Calculated properties

a single Ti adatom on single-layer WS₂ with its in-plane lattice constant expanded by 3% in both directions was studied in PBEsol (remark: the same calculation in r2SCAN+rVV10 missed its lab check on barriers; a closer site of lower spin may have been missed), where its Ed (hopping, easiest direction) equals 0.639 eV.
a single Zn adatom on monolayer 1T-PtSe2 was studied in PBEsol (remark: the same calculation in r2SCAN+rVV10 missed its lab check on barriers), where its Ed (hopping, easiest direction) equals 0.142 eV.
an O adatom on Ta(100) was studied in PBEsol (remark: the same calculation in r2SCAN+rVV10 missed its lab check on barriers), where its Ed (hopping, easiest direction) equals 0.347 eV.
the Cu adatom on single-layer 1T-PtS₂ was studied in rev-vdW-DF2 (remark: the same calculation in r2SCAN+rVV10 missed its lab check on barriers), where its Ed (hopping, easiest direction) equals 0.194 eV.
an isolated Co adatom on Cu(100) with 25% Pb in the top layer was studied in r2SCAN+rVV10 (remark: not checked against measurements; the adatom is metastable, as it's lower once it enters or rearranges the surface; the added element's arrangement is assumed), where its Ed (hopping, easiest direction) equals 0.541 eV and its surface exchange barrier equals 0.297 eV.
Within r2SCAN+rVV10, a Hf adatom on Mo(211) (remark: this method missed its lab check on barriers; the slab's magnetism may be an artefact) is found to have an Ed (hopping, easiest direction) of 0.431 eV and a ΔE_hop, second easiest direction of 2.652 eV.
Within r2SCAN+rVV10, a single Pt adatom on monolayer h-BN under 1.5% of biaxial tension (remark: this method missed its lab check on barriers) is found to have an Ed (hopping, easiest direction) of 0.686 eV.
a single Na adatom on θ-TaN(0001) carrying a complete NH layer on the next N sites was studied in r2SCAN+rVV10 (remark: this method missed its lab check on barriers; the program warned about an electronic state; the slab's magnetism may be an artefact; an idealized termination), where its Ed (hopping, easiest direction) equals 0.330 eV.
Within r2SCAN+rVV10, an Y adatom on Ru(101̄0) (remark: this method missed its lab check on barriers; the slab's magnetism may be an artefact) is found to have an Ed (hopping, easiest direction) of 0.074 eV.
an Os adatom on Rh(110) was studied in PBEsol (remark: the same calculation in r2SCAN+rVV10 missed its lab check on barriers; functionals disagree on its spin), where its Ed (hopping, easiest direction) equals 0.694 eV, its ΔE_hop, second easiest direction equals 2.205 eV and its surface exchange barrier equals 0.659 eV.
Within r2SCAN+rVV10, a single In adatom on monolayer MoTe2 (remark: this method missed its lab check on barriers) is found to have an Ed (hopping, easiest direction) of 0.149 eV.
Within RPBE, a Nb adatom on Os(0001) (remark: the same calculation in r2SCAN+rVV10 missed its lab check on barriers) is found to have an Ed (hopping, easiest direction) of 0.500 eV.
an isolated Co adatom on Al(111) with 25% Si in the top layer was studied in r2SCAN+rVV10 (remark: not checked against measurements; the adatom is metastable, as it's lower once it enters or rearranges the surface; it's partly embedded in the top layer; the added element's arrangement is assumed), where its Ed (hopping, easiest direction) equals 1.045 eV and its surface exchange barrier equals 0.038 eV.
Within r2SCAN+rVV10, a Ni adatom on Ir(110) (remark: this method missed its lab check on barriers; the program warned about an electronic state; the slab's magnetism may be an artefact) is found to have an Ed (hopping, easiest direction) of 0.677 eV, a ΔE_hop, second easiest direction of 1.340 eV and a surface exchange barrier of 1.219 eV.
Within rev-vdW-DF2, a single O adatom on clean GaN(101̄0) (remark: the same calculation in r2SCAN+rVV10 missed its lab check on barriers; the program warned about an electronic state) is found to have an Ed (hopping, easiest direction) of 1.388 eV.
Within HSE06//r2SCAN+rVV10, a single Au adatom on monolayer MoSe2 (remark: the same calculation in r2SCAN+rVV10 missed its lab check on barriers) is found to have an Ed (hopping, easiest direction) of 0.014 eV.